DFT results

[rev-vdW-DF2] B2NP (space group P-3m1): density of electronic states g(E) within roughly 0.2 eV on either side of the Fermi level = 0.096 states/eV per atom
[MACE-MPA-0+D3(BJ) (machine-learned potential)] BaPbHf₂O₆ (space group P4/mmm): volume per atom = 14.4 Å^3/atom
[PET-OMAD-S+D3(BJ) (machine-learned potential)] KF (space group Fm-3m), +2% uniaxial strain along [001], other dimensions held: strain energy per atom = 1.663 meV/atom, uniaxial stress (+ tensile, − compressive) = 1.417 GPa
[PET-MAD-S 1.6 (machine-learned potential)] ZrSi₅N₈ (space group I4̄): ΔEf = -1.16 eV/atom